DFT results

When Cs2MgGeCl6 (Fm-3m) (on the lattice of Cs2CdGeCl6) is calculated with hybrid DFT (HSE06), the average nearest-neighbor distance ⟨dNN⟩ is 2.828 Å and the mean Mg-site bond distance (CN = 6) is 2.578 Å. We ran DFT (r2SCAN) on cubic WCu3 (Pm-3m, No. 221) (on the lattice of WRu3) and found that its average nearest-neighbor distance ⟨dNN⟩ is 2.710 Å and its mean Cu-site bond distance (CN = 12) is 2.710 Å. When tetragonal Lu2CrO6 (I-42m, No. 121) (+1.5% shear strain between [110] and [001]) is calculated with DFT (r2SCAN), the average nearest-neighbor distance ⟨dNN⟩ is 1.896 Å, the minimum first-shell distance around Lu is 2.220 Å and the largest Lu–ligand distance in the first coordination shell is 2.253 Å. When ScIn2Al (P4/mmm) (on the lattice of YIn2Al) is calculated with DFT (r2SCAN), the average nearest-neighbor distance ⟨dNN⟩ is 3.166 Å and the mean Sc-site bond distance (CN = 12) is 3.182 Å. When orthorhombic Ag2CdPbS2Se2 (Fmm2, No. 42) (+2.4% shear strain between [100] and [010]) is calculated with DFT (r2SCAN), the average nearest-neighbor distance ⟨dNN⟩ is 2.563 Å, the minimum first-shell distance around Pb is 2.572 Å and the largest Pb–ligand distance in the first coordination shell is 2.661 Å. When Sn2SSe (R-3m) (on the lattice of Pb2SSe) is calculated with DFT (r2SCAN), the average nearest-neighbor distance ⟨dNN⟩ is 3.019 Å and the mean Sn-site bond distance (CN = 6) is 3.038 Å. When monoclinic ordered Cs0.5Rb0.5KAuSb (Pm, No. 6) (-1.5% biaxial strain in the (001) plane, other dimensions held) is calculated with DFT (r2SCAN), the average nearest-neighbor distance ⟨dNN⟩ is 3.110 Å, the minimum first-shell distance around Au is 2.654 Å and the largest Au–ligand distance in the first coordination shell is 2.655 Å. When Pb3ZnTe4 (C2/m) (on the lattice of Pb3CdTe4) is calculated with DFT (r2SCAN), the average nearest-neighbor distance ⟨dNN⟩ is 3.078 Å and the mean Zn-site bond distance (CN = 6) is 3.006 Å. We ran DFT (r2SCAN) on trigonal Ti2N2Se (P-3m1, No. 164) (on the lattice of Zr2N2Se) and found that its average nearest-neighbor distance ⟨dNN⟩ is 2.175 Å and its mean Ti-site bond distance (CN = 4) is 2.087 Å. When tetragonal ordered Rb0.5Na0.5LiSe (P4mm, No. 99) (on the lattice of RbNaLi2S2) is calculated with DFT (PBEsol), the average nearest-neighbor distance ⟨dNN⟩ is 2.709 Å and the mean Se-site bond distance (CN = 4) is 2.534 Å. We ran DFT (r2SCAN) on tetragonal HfPt2Au (I4/mmm, No. 139) (+1% biaxial strain in the (001) plane, other dimensions held) and found that its average nearest-neighbor distance ⟨dNN⟩ is 2.877 Å, its minimum first-shell distance around Au is 2.877 Å and its largest Au–ligand distance in the first coordination shell is 2.904 Å. We ran hybrid DFT (HSE06) on tetragonal LiSr2AgO4 (P4/mmm, No. 123) (+3% uniaxial strain along [001], other dimensions held) and found that its average nearest-neighbor distance ⟨dNN⟩ is 2.167 Å, its minimum first-shell distance around Li is 2.040 Å and its largest Li–ligand distance in the first coordination shell is 2.040 Å. We ran DFT (r2SCAN) on orthorhombic Li4CuNBrCl (Imm2, No. 44) (+1% biaxial strain in the (010) plane, other dimensions held) and found that its average nearest-neighbor distance ⟨dNN⟩ is 2.109 Å, its minimum first-shell distance around Li is 1.981 Å and its largest Li–ligand distance in the first coordination shell is 1.998 Å. When tetragonal AgCdSbO4 (I-4, No. 82) is calculated with DFT (r2SCAN), the average nearest-neighbor distance ⟨dNN⟩ is 1.998 Å and the mean Cd-site bond distance (CN = 4) is 2.190 Å. We ran DFT (r2SCAN) on YScCO (P63mc) (on the lattice of YAlCO) and found that its average nearest-neighbor distance ⟨dNN⟩ is 2.057 Å and its first-shell ⟨d⟩ at the Sc site is 1.947 Å. We ran DFT (r2SCAN) on β-MoB (+1% biaxial strain in the (010) plane, other dimensions held) and found that its average nearest-neighbor distance ⟨dNN⟩ is 2.098 Å, its minimum first-shell distance around B is 1.860 Å and its largest B–ligand distance in the first coordination shell is 1.860 Å. When trigonal SrPbS2O8 (P-3m1, No. 164) (on the lattice of SrCaS2O8) is calculated with hybrid DFT (HSE06), the average nearest-neighbor distance ⟨dNN⟩ is 1.638 Å and the mean Pb-site bond distance (CN = 6) is 2.449 Å. When Hg4CdSe2Te3 (Imm2) (on the lattice of Hg4ZnSe2Te3) is calculated with DFT (r2SCAN), the average nearest-neighbor distance ⟨dNN⟩ is 2.722 Å and the mean Cd-site bond distance (CN = 4) is 2.714 Å. When rhombohedral CdInPSe (R3m, No. 160) (on the lattice of CdInPS) is calculated with DFT (r2SCAN), the average nearest-neighbor distance ⟨dNN⟩ is 2.521 Å and the mean Se-site bond distance (CN = 4) is 2.609 Å. We ran hybrid DFT (HSE06) on CsK2InCl4 (P2/m) (on the lattice of RbK2InCl4) and found that its average nearest-neighbor distance ⟨dNN⟩ is 3.164 Å and its mean Cs-site bond distance (CN = 6) is 3.356 Å. We ran DFT (r2SCAN) on GaIn4P2As3 (Imm2) (+3% biaxial strain in the (001) plane, other dimensions held) and found that its average nearest-neighbor distance ⟨dNN⟩ is 2.602 Å, its minimum first-shell distance around Ga is 2.501 Å and its largest Ga–ligand distance in the first coordination shell is 2.548 Å. We ran DFT (r2SCAN) on tetragonal PtS (P4_2/mmc, No. 131) (+2.25% shear strain between [110] and [001]) and found that its average nearest-neighbor distance ⟨dNN⟩ is 2.320 Å, its minimum first-shell distance around Pt is 2.320 Å and its largest Pt–ligand distance in the first coordination shell is 2.324 Å. We ran hybrid DFT (HSE06) on orthorhombic ordered Ga0.75Al0.25Sb (Amm2, No. 38) (+2.4% uniaxial strain along [001], other dimensions held) and found that its average nearest-neighbor distance ⟨dNN⟩ is 2.681 Å, its minimum first-shell distance around Ga is 2.679 Å and its largest Ga–ligand distance in the first coordination shell is 2.685 Å. When Ca3ZnO4 (Cmmm) (-2.4% uniaxial strain along [001], other dimensions held) is calculated with DFT (r2SCAN), the average nearest-neighbor distance ⟨dNN⟩ is 2.272 Å, the minimum first-shell distance around Zn is 2.217 Å and the largest Zn–ligand distance in the first coordination shell is 2.361 Å.